Crystal	Case	Theory	Remark	Segregation energy from substitutional solution in the NiSi bulk (negative when the solute is bound) [eV]
B substituting for Si at the (111) twin boundary in MnP-type NiSi	substituting for Si 1.1 Å from the boundary plane, one solute atom per 1.14 nm²	r2SCAN meta-GGA	not checked against measurements	-0.51